[SevenNet-l3i5 (machine-learned potential)] Hf7NbC4 in #160: ΔEf = -0.7 eV per atom
[DFT (LDA)] Al2PSb in #156: atomic volume = 24 Å3/atom